DFT results

the study of doping limits (r2SCAN, against HSE06's band edges) gives tetragonal ZnIn<sub>2</sub>GeN<sub>4</sub> in I-42m, tetragonal an E<sub>C</sub> − E<sub>F</sub> at the n-type doping limit of -1.32 eV and a p-type doping limit relative to the valence band maximum of 1.41 eV.
r2SCAN+rVV10 predicts that tetragonal BaGe<sub>3</sub> in I4/mmm, tetragonal has a shear modulus of 40 GPa and a Young's modulus (Y) of 94 GPa.
HSEsol predicts that Ba2Cu3VS6 in C2/c has a calculated band gap E<sub>g</sub> of 1.63 eV.
r²SCAN predicts that hexagonal Zr<sub>2</sub>Co<sub>17</sub> in P6<sub>3</sub>/mmc, hexagonal has a calculated band gap E<sub>g</sub> of 0.00 eV.
r2SCAN+rVV10 predicts that the (010) surface of ScTe5 in Cmcm has an E<sub>vac</sub> − E<sub>F</sub> of 5.24 eV.
r2SCAN+rVV10 predicts that LiPbI3 in R-3 has a density ρ of 5.37 g cm⁻³, an E<sub>compound</sub> − E<sub>competing</sub> phases of 30 meV/atom and a cohesive energy of 2.77 eV/atom.
r2SCAN+rVV10 predicts that tetragonal Eu<sub>2</sub>Y in I4/mmm, tetragonal has a shear modulus of 14 GPa and a Young's modulus (Y) of 34 GPa.
r²SCAN predicts that orthorhombic Sr<sub>23</sub>RhHf<sub>4</sub>O<sub>32</sub> in Amm2, orthorhombic has a calculated band gap E<sub>g</sub> of 0.86 eV.